According to hybrid DFT (HSE06), Na4ThSe4 (space group C2/m) has a theoretical VBM–CBM gap of 2.92 eV.

According to DFT (r2SCAN), ZnCuPtTi (space group F-43m, cubic) (remark: metallic, and in good metals electrons carry most of the heat) has a Pugh's ratio B/G of 4.55, a vl of 4.55 km s⁻¹, a transverse elastic wave velocity vt of 1.87 km s⁻¹, a vm of 2.12 km s⁻¹, a Debye temperature of 261 K and a minimum lattice thermal conductivity of 0.79 W/m-K.

At the DFT (r2SCAN) level, Rb3B12H12Cl (space group R-3m, rhombohedral) shows a theoretical smallest direct gap of 5.71 eV.

According to DFT (r2SCAN), Ni4CBi2 (space group I4/mmm, tetragonal) has a color coordinate L* of 81, an a* of -2, a CIE 1976 b* coordinate of 1 and a C* (CIELAB color) of 2.

According to r²SCAN+rVV10, C15H13ClI2N2O3 (space group P-1, triclinic) has a formation enthalpy of -0.14 eV atom⁻¹.

At the DFT (r2SCAN) level, Ga2Pd2Sr (space group P4/nmm, tetragonal) shows an optical reflectivity R at 450 nm of 57 %, an optical reflectivity R at 550 nm of 70 %, an optical reflectivity R at 633 nm of 75 % and an optical reflectivity R at 650 nm of 76 %.

According to r²SCAN+rVV10 shifted to the HSE06 gap, Al2Se2S (space group C2/m, monoclinic) has a refractive index in the long-wavelength limit of 2.38, an electronic dielectric constant of 5.68, a real part of the complex refractive index at 589 nm of 2.49, a double refraction at long wavelengths of 0.140, a birefringence (λ = 589 nm) of 0.163 and a V-number of 17.

According to DFT (r2SCAN), Y3Rh4Ga2 (space group C2/m) has a Fermi-level DOS projected onto Y 4d orbitals (per eV per Y atom) of 0.49, a Fermi-level DOS projected onto Rh 4d orbitals (per eV per Rh atom) of 0.34, a Fermi-level DOS projected onto Ga 4s orbitals (per eV per Ga atom) of 0.038 and a Fermi-level DOS projected onto Ga 4p orbitals (per eV per Ga atom) of 0.47.